First-principles data

Task: estimate the SCAN result for half-Heusler RhScTe.
Answer: theoretical band-gap energy 0.44 eV

Task: estimate the MACE-MPA-0 (machine-learned potential) result for As_Te (site 4 of 4) in Pb7SSe2Te4 (P1, No. 1) (sublattice concentration 1/8).
Answer: substitution energy E_sub 1.15 eV

Q: What does PBEsol give for neutral v_Ni (site 1 of 3) in Al8AgNi6Pt (Cmmm, No. 65) (32-atom supercell, referenced to the pure elements)?
A: The defect formation energy is 1.14 eV.

Task: estimate the PBEsol result for Ni3Cu2Ge2 (R-3m, No. 166) (remark: without LO-TO splitting).
Answer: maximum zone-center phonon frequency (no LO-TO splitting) 300 cm⁻¹

Task: estimate the r2SCAN result for neutral v_Se (4-fold site) in a sheet of AgBSe2 (32-atom supercell, referenced to the pure elements) (remark: doubtful: it includes the strain energy of another functional's geometry).
Answer: defect formation energy 2.08 eV

Q: What does LDA give for neutral Sn_Ge (site 2 of 2) in ordered Sn0.5Ge0.2Si0.3 (Imm2, No. 44) (30-atom supercell, referenced to the pure elements) (remark: doubtful: it includes the strain energy of another functional's geometry)?
A: The defect formation energy is -0.19 eV.

Task: estimate the r2SCAN result for a neutral Nb vacancy in K3NbSe2Te2 (Fmm2) (32-atom cell).
Answer: max. displacement of host atoms 3.084 angstrom

Q: What does r2SCAN+SOC give for TaZrSi (I4/mmm, No. 139)?
A: The formation enthalpy is -0.77 eV per atom.

Task: estimate the PBEsol result for the (001) surface of Bi3GaO6 (P21/c) (4.1 Å film).
Answer: mean nearest-neighbor separation 1.994 angstrom, separation of the film's two opposite outermost atomic planes 4.298 angstrom and smallest interatomic separation 1.909 angstrom

Task: estimate the r2SCAN+SOC result for HgAg2I4 (I-42m, No. 121) (remark: doubtful: it includes the strain energy of another functional's geometry).
Answer: formation enthalpy -0.47 eV per atom

Task: estimate the HSE06 result for Hf_Sc in Zn4ScCa (F-43m, No. 216) (sublattice concentration 1/4).
Answer: density of states N(E) averaged over approximately EF ± 0.4 eV 0.428 states/eV per atom

Task: estimate the HSE06 result for a (110)-cut slab of CuAg3 (~8 Å slab cut parallel to the {100} planes of the cubic parent structure).
Answer: theoretical band-gap energy 0.00 eV